DFT results

formula, symmetry, system, method, remark, result, experimental value
Nb, -, "Vac_Nb⁰, supercell size: 32 atoms", rSCAN, doubtful, electronic DOS in a window of about ±0.4 eV centered on the Fermi energy 1.222 states/eV per atom, -
ordered Ba0.5Sr0.25Ca0.25TiO3, I4/mmm, -, PBEsol, -, density 5.379 g/cm³; mean nearest-neighbor separation 2.122 Å; unit-cell edge length a 7.868 Å; lattice parameter c 7.837 Å; average bond length from Sr to its 12 closest atoms 2.764 Å; average bond length from Ca to its 12 closest atoms 2.753 Å, -
AlCu, P2_1/m, "(010)-oriented surface, 4.1 Å thick", PBEsol, -, mean nearest-neighbor separation 2.433 Å; separation of the film's two opposite outermost atomic planes 2.858 Å; minimum distance between any two atoms 2.379 Å, -
ordered AlAs0.8Sb0.2, R3m, "Si_Al (site 1 of 5), substituted fraction x = 1/20", PBEsol, -, "unit-cell edge length a 4.087 Å; lattice parameter c 49.90 Å; doped-site bond distance d_avg, averaged over the 4 nearest neighbours 2.491 Å; ΔV_atom/V_atom -0.338 %", -
GeSb2Te4, R-3m, "Au_Ge, substituted fraction x = 1/4", PBEsol, -, electronic DOS in a window of about ±0.4 eV centered on the Fermi energy 0.475 states/eV per atom, -
4H-ZnS, P63mc, -, GLLB-SC, -, calculated band gap 3.5 eV, band gap 3.85 eV (4H)
Ag2Nb2N3F3, C2, -, PBEsol, -, average bond length from Ag to its 3 closest atoms 2.333 Å, -
ordered PbS0.5Se0.25Te0.25, R3m, "(11-20)-oriented surface, 8.8 Å thick", BLYP, -, conduction band minimum below the vacuum level 3.1 eV, -
cinnabar-type CdTe, -, "(10-10)-oriented surface, 17.0 Å thick", PBE+D3(BJ), -, ionization potential (IP) 4.6 eV, CdTe (F-43m): ionisation energy 5.9 eV (photoemission threshold)
ordered AlAs0.6Sb0.4, Cm, -, PBEsol, -, enthalpy of formation -0.3 eV/atom, -
ordered Cs0.5Rb0.5NiCl3, P-6m2, -, r2SCAN, -, enthalpy of formation -1.6 eV/atom, -
W2MoSi6, Fmmm, "Mo_Si⁰ (next to 3 Mo, 5 Si and 2 W), 27-atom simulation cell, with respect to the elemental phases", PBE, doubtful: it includes the strain energy of another functional's geometry, formation energy E_f 3.9 eV, -